Simulation summary

At the PBEsol+DMFT level, HfV3Ga2N2 [P3m1] shows a maximum long-time d-shell magnetic moment in the paramagnetic phase of 0.482 μ_B and a maximum equal-time d-shell moment of 1.890 μ_B.

At the PBEsol+DMFT level, Hg2V6N [P4/mmm] shows a maximum long-time d-shell magnetic moment in the paramagnetic phase of 0.556 μ_B, a maximum equal-time d-shell moment of 2.037 μ_B and a quasiparticle mass enhancement of 1.629.

At the PBEsol+DMFT level, PtCo6Rh [P4/mmm] shows a maximum long-time d-shell magnetic moment in the paramagnetic phase of 1.040 μ_B and a maximum equal-time d-shell moment of 1.720 μ_B.

At the PBEsol+DMFT level, a (100)-oriented surface of RuBaPF [P4/nmm] (10.2 Å film) shows a maximum long-time d-shell magnetic moment in the paramagnetic phase of 0.132 μ_B, a maximum equal-time d-shell moment of 1.434 μ_B and a quasiparticle mass enhancement of 1.135.

At the PBEsol+DMFT level, orthorhombic CoMnSi [Pnma] shows a maximum long-time d-shell magnetic moment in the paramagnetic phase of 2.936 μ_B and a maximum equal-time d-shell moment of 3.228 μ_B.

At the PBEsol+DMFT level, AlFeMnNb [F-43m] shows a maximum long-time d-shell magnetic moment in the paramagnetic phase of 0.781 μ_B, a maximum equal-time d-shell moment of 1.998 μ_B and a quasiparticle mass enhancement of 1.619.

At the PBEsol+DMFT level, MnNiAl2 [P4/mmm] shows a maximum long-time d-shell magnetic moment in the paramagnetic phase of 2.161 μ_B and a maximum equal-time d-shell moment of 2.693 μ_B.

According to PBEsol+DMFT, CoNiAs [P-62m] has a maximum long-time d-shell magnetic moment in the paramagnetic phase of 0.277 μ_B, a maximum equal-time d-shell moment of 1.431 μ_B and a quasiparticle mass enhancement of 1.540.